compound & case & functional & change Δp in the outward component of the cell's electric dipole moment from the starting surface to the final state with products adsorbed [e Å] \\
\hline
Si(110) surface with each topmost Si atom bonded to one H atom & etch step (*Si)(*SiH)Si(OH)2 + H2O(g) → (*SiH)Si(OH)3 + *SiH (H2O breaking the Si-Si back bond; once the site has reacted with 1 H2O), 1.25 nm² cell & r2SCAN+rVV10 & -0.46 \\